1. CuCd2InSe4 (space group I-42m): r2SCAN+rVV10 formation energy -0.6 eV atom⁻¹
2. TiTe4 (space group No. 124): r2SCAN+rVV10 formation energy -0.5 eV atom⁻¹
3. CaLaCr2O6 (space group No. 31): r2SCAN+rVV10 formation energy -3.0 eV atom⁻¹
4. LiHg2GaS4 (space group I-42m): r2SCAN+rVV10 formation energy -0.7 eV atom⁻¹
5. CaPt2In7 (space group I4/mmm): r2SCAN+rVV10 formation energy -0.5 eV atom⁻¹
6. Ta4BeGa (space group No. 124): r²SCAN formation energy -0.3 eV atom⁻¹
7. KAlO2 (space group No. 227): r²SCAN formation energy -2.7 eV atom⁻¹ [measured: KAlO2 (Pbca): formation enthalpy = -1141 kJ/mol (298 K)]
8. Ni4InSb12 (space group Im-3): r²SCAN formation energy -0.1 eV atom⁻¹
9. CaLaCrVO6 (space group No. 7): r2SCAN+rVV10 formation energy -3.2 eV atom⁻¹
10. In2BiSe (space group No. 164): r2SCAN+rVV10 formation energy -0.3 eV atom⁻¹
11. La4Al3O10 (space group No. 139): r²SCAN formation energy -3.5 eV atom⁻¹
12. Zr3ON (space group No. 148): r²SCAN formation energy -2.0 eV atom⁻¹
13. BaZnOS (space group Cmcm): r2SCAN+rVV10 formation energy -2.1 eV atom⁻¹
14. HfV3O9 (space group Cc): r2SCAN+U formation energy -2.7 eV atom⁻¹
15. AgPt2Se3 (space group No. 164): r2SCAN+rVV10 formation energy -0.4 eV atom⁻¹
16. MgSi7P10 (space group No. 1): r²SCAN formation energy -0.2 eV atom⁻¹